Computed values

With r2SCAN+U+rVV10, we obtain for ZrSnGeO₆ (No. 29) a net magnetic moment of 0.00 μB per atom.